Calculated properties

OH-terminated amorphous SiO<sub>2</sub> (4.1 OH nm⁻²), MoCl5 adsorbed on a full inhibitor layer of butylphosphonic acid (bound by BuPO3H2 + OH* → PC4H10O3* + H2O; 3.4 per nm²), in-plane cell area 1.45 nm² by r2SCAN+rVV10 (remark: one patch of a glass that a learned potential made; the slab has a lower form) => shortest distance from the molecule's Mo to an inhibitor's O 3.42 angstrom, height of the precursor's Mo relative to the undisturbed layer's topmost non-H atom -1.8 angstrom, net Bader charge of the adsorbed molecule 0.01 e
amorphous Al2O3 with 7.2 OH per nm², MoOCl4 adsorbed on a full inhibitor layer of acetic acid (bound by AcOH + OH* → C2H3O2* + H2O; 5.4 per nm²), 1.11 nm² cell by r2SCAN+rVV10 (remark: one patch of a glass that a learned potential made; the reference layer relaxed to a lower form; the slab has a lower form) => shortest distance from the molecule's Mo to an inhibitor's O 2.22 angstrom, height of the precursor's Mo relative to the undisturbed layer's topmost non-H atom 0.8 angstrom, net Bader charge of the adsorbed molecule -0.08 e